Calculations on (Ga, Ta) co-doped monoclinic HfO2 (P21/c) with 12.5% Ga and 12.5% Ta on the cation sites (zero pressure, one Hf24Ga4Ta4O64 SQS) with r²SCAN+rVV10 (remark: not checked against measurements) yield a shortest lattice parameter of the pseudocubic cell of 5.054 angstrom, an intermediate axis length of the pseudocubic unit cell of 5.090 angstrom and a largest pseudocubic lattice parameter of 5.278 angstrom. With r2SCAN meta-GGA, we obtain for an O atom (bonded to 1 In, 2 Ga and 1 Zn; 3.28 Å from the defect) at interstitial H (charge +1; as a hydroxyl; nearest metals Ga at 2.4 Å, In at 2.5 Å, In at 2.7 Å, In at 2.9 Å and In at 3.0 Å) in amorphous InGaZnO4 (remark: not checked against measurements; a learned potential made the glass; without the cell's charged background, about 0.2 eV higher per unit of positive charge; with the core hole its sign may differ) a ΔEB(O 1s, initial state) with respect to the pristine-film O average of 0.34 eV and an initial-state chemical shift of the O 1s XPS binding energy from the same atom's defect-free value of 0.16 eV.